{"formula": "hexagonal titanium arsenide", "sg": "P63/mmc", "xc": "PBEsol", "net magnetization [μB per atom]": 0.14}
{"formula": "MnRhNiPb", "sg": "F-43m", "xc": "PBEsol", "net magnetization [μB per atom]": 1.07}
{"formula": "trigonal SbCrNbO6", "sg": "P321", "xc": "PBE+U", "net magnetization [μB per atom]": 0.44}
{"formula": "monoclinic CuNi2Co", "sg": "P2/m", "xc": "revPBE", "net magnetization [μB per atom]": 0.69}
{"formula": "orthorhombic Fe4Sr4O11", "sg": "Cmmm", "case": "-3% axial strain in the [001] direction", "xc": "rev-vdW-DF2+U", "net magnetization [μB per atom]": 0.95}
{"formula": "tetragonal AlFeLa2O6", "sg": "P4/mmm", "xc": "PBE", "net magnetization [μB per atom]": 0.25}
{"formula": "Gd2CO5", "sg": "Cmcm", "xc": "PBE+U", "net magnetization [μB per atom]": 0.00}
{"formula": "cubic InAgPdFe", "sg": "F-43m", "case": "P = 4 GPa", "xc": "PBE", "net magnetization [μB per atom]": 0.78}